Calculated properties

formula; case; theory; remark; ¹⁷O QCC (C_Q) [MHz]
amorphous indium-zinc oxide (1:1 In:Zn); O atom (bonded to 2 In and 2 Zn at 2.08 to 2.12 Å), no defects, quench #5; r²SCAN with semicore states; "such values missed their lab check; a learned potential made the glass"; 2.49